formula & space group & case & theory & remark & electron affinity [eV] \\
\hline
tetragonal Na$_5$HCl$_4$ & I4/mmm, no. 139 & (1 0 0) facet, slab thickness = 7.8 Å & HISS & - & 1.47 \\
Cd3Hg2S2Te3 & Cm & (010) surface, 8.8 Å film & MS1 & - & 4.12 \\
monoclinic SnMgAt$_4$ & C2/m, no. 12 & two-dimensional structure, 2-layer & DFT (LDA) & - & 3.79 \\
monoclinic CaLaCuTe$_3$ (calcium lanthanum copper telluride) & P2$_1$/m, no. 11 & (0 1 0) facet, slab thickness = 6.4 Å & HSE03 & - & 3.57 \\
La2OSe2 & Cmc21 & (110) surface, 8.0 Å film & HISS & - & 2.61 \\
orthorhombic SrCa$_2$Te$_3$ (strontium calcium telluride) & Immm, no. 71 & (0 0 1) facet, slab thickness = 13.6 Å & HSE12+SOC & - & 2.64 \\
tetragonal CdAs$_2$ (cadmium arsenide) & P4$_1$2$_1$2, no. 92 & (0 0 1) facet, slab thickness = 5.1 Å & WC & - & 3.40 \\
monoclinic BaAs$_2$P & C2/m, no. 12 & (0 0 1) facet, slab thickness = 9.0 Å & DFT-r2SCAN & - & 2.19 \\
wurtzite-derived Mg2SbN3 & Cmc21 & (100) surface, 10.3 Å film & DFT-PBEsol & - & 3.44 \\
Sb6S3Se2Te4 & Cm & sheet, 1 layer & rVV10 & doubtful & 4.69 \\
tetragonal ordered In$_{0.2}$Al$_{0.8}$P & I-4, no. 82 & (1 0 0) facet, slab thickness = 13.1 Å & HISS & - & 4.14 \\
trigonal InGeO$_3$ & P-31m, no. 162 & (10-10) facet, slab thickness = 18.5 Å & r2SCAN-L & - & 4.04 \\
orthorhombic intermetallic SrGaBi & Pnma, no. 62 & (0 1 0) facet, slab thickness = 9.7 Å & rev-vdW-DF2 & - & 3.73 \\
AuPS2 & - & neutral S-on-P antisite in a sheet, 32-atom cell & DFT-r2SCAN & doubtful & 5.29 \\
monoclinic CuBSSe & Cc, no. 9 & (0 1 0) facet, slab thickness = 7.2 Å & r2SCAN+SOC & - & 3.84 \\
ScBiTe3 & R3m & sheet, 1 layer & DFT-r2SCAN & doubtful & 4.59 \\
orthorhombic Ca$_3$InN$_3$ (calcium indium nitride) & Cmcm, no. 63 & (0 0 1) facet, slab thickness = 5.0 Å & HISS & - & 2.56 \\
rhombohedral ordered Cd$_{0.25}$Zn$_{0.75}$Te & R3m, no. 160 & (11-20) facet, slab thickness = 10.9 Å & DFT-PBEsol & - & 3.61 \\
orthorhombic BaSrMgAs$_2$ (barium strontium magnesium arsenide) & Cmc2$_1$, no. 36 & (1 1 0) facet, slab thickness = 13.1 Å & DFT-PBEsol & - & 2.01 \\
HgZnSSe & P2221 & (110) surface, 4.1 Å film & HLE17 & - & 4.82 \\
MgZrN$_2$ (magnesium zirconium nitride) & - & slab cut parallel to the (001) plane, ~11 Å slab cut parallel to {11-20} of the hexagonal parent structure, with Ca occupying the outermost Mg sites & SCAN+rVV10 & - & 1.60 \\
Cs2ScCoBr6 & P-3m1 & (10-10) surface, 6.6 Å film & DFT-r2SCAN & - & 2.31 \\
PdSe6I2 & P-1 & sheet, 3 layers & HSE06+D3 & - & 4.39 \\
Sr2SiO4 & Fddd & (001) surface, 16.1 Å film & PBEsol+D3(BJ) & - & 2.31 \\
trigonal SrAg$_2$Te$_2$ (strontium silver telluride) & P-3m1, no. 164 & (10-11) facet, slab thickness = 3.5 Å & HISS & - & 2.71 \\
rhombohedral BiGaO$_3$ (bismuth gallium oxide) & R-3, no. 148 & (11-20) facet, slab thickness = 7.8 Å & DFT-HSE06 & - & 2.63 \\
orthorhombic TlF (thallium fluoride) & Pbcm, no. 57 & two-dimensional structure, 1 monolayer & HSE06@PBE & - & 2.11 \\
WAlN2 & P3m1 & (11-20) surface, 4.5 Å film & optB88-vdW & - & 3.71 \\
cubic intermetallic SrCaSn & F-43m, no. 216 & (1 1 0) facet, slab thickness = 10.9 Å & DFT-PBEsol & - & 2.80 \\
hexagonal ZnMoN$_2$ (zinc molybdenum nitride) & P6$_3$mc, no. 186 & (11-20) facet, slab thickness = 5.8 Å & DFT-HSE06 & - & 3.42 \\
TiS2 & C2/m & sheet, 3 layers & r2SCAN-L & - & 5.79 \\
In5AsSb4 & Cm & (010) surface, 9.1 Å film & DFT-r2SCAN & - & 3.76 \\